DFT results

When monoclinic GeSn₆C (space group Pm) is calculated with LDA, the volume is 26.5 Å³/atom.
When trigonal TiSSe (space group P3m1) is calculated with PBE+D3(BJ), the volume is 19.4 Å³/atom.